a free-standing (211) film of 5 cation layers cut from antipolar orthorhombic (Pbca) HfO2, indexed on a 10.0 × 5.2 × 5.0 Å cell, bare | r2SCAN+rVV10 (remark: not checked against measurements) | mean bond length of O bound to 2 cations (at the surface) 1.98 Å | mean Bader charge of O bound to 2 cations (at the surface) -1.26 e | mean bond length of O bound to 3 cations (at the surface) 2.15 Å | mean Bader charge of O bound to 3 cations (at the surface) -1.34 e | mean bond length of O bound to 4 cations (at the surface) 2.17 Å | mean Bader charge of O bound to 4 cations (at the surface) -1.34 e